| crystal | system | functional | mean Z* of Si [e] | mean Z* of Hf [e] | mean Z* of Zr [e] | mean Z* of O [e] |
|---|---|---|---|---|---|---|
| Pca2₁ Hf0.5Zr0.5O2 with 6.25% Si on the cation sites | fully relaxed, single Hf15Zr15Si2O64 SQS | r2SCAN+rVV10 | 4.16 | 5.23 | 5.28 | -2.59 |